Crystal, Case, Method, Remark, Result
"clean strained Si(001)-(2×1), ε_∥ = +3.0%", "neutral Ge atom on Si's site, slab model with a 2.51 nm² lateral cell", RPBE//r²SCAN+rVV10, r2SCAN+rVV10 missed its lab check, "segregation energy from layer 9 to the surface layer, negative if favorable -0.40 eV; energy of the atom in the second layer relative to the ninth layer -0.05 eV; third-layer segregation energy between the dimer rows, referenced to the ninth layer, negative if favourable -0.07 eV; ΔE(9→3) under a dimer row, negative when favorable 0.03 eV; segregation energy to the 4th atomic layer from the 9th, between the dimer rows (negative = energetically favored) -0.05 eV; layer-9-to-layer-4 segregation energy, beneath-dimer-row position, negative values favour segregation 0.03 eV"
"clean Si(001)-2×1, strained by +1.5% in its plane", "neutral C atom on Si's site, simulation box cross-sectional area: 2.44 nm2", RPBE//r²SCAN+rVV10, r2SCAN+rVV10 missed its lab check, segregation energy from the ninth atomic layer to the top atomic layer (negative if favourable) -0.92 eV; segregation energy from the ninth atomic layer to the second atomic layer (negative if favourable) -0.23 eV; segregation energy from the ninth atomic layer to the third atomic layer (between the dimer rows) (negative if favourable) 0.40 eV; segregation energy from the ninth atomic layer to the third atomic layer (under a dimer row) (negative if favourable) -0.70 eV; segregation energy from the ninth atomic layer to the fourth atomic layer (between the dimer rows) (negative if favourable) 0.28 eV; segregation energy from the ninth atomic layer to the fourth atomic layer (under a dimer row) (negative if favourable) -0.64 eV